DFT results

We ran DFT (r2SCAN) on FeNiP2Br2 (Pm) (at 6 GPa) and found that its mean density of states in a window of roughly ±0.2 eV centred on EF is 0.519 states/eV per atom.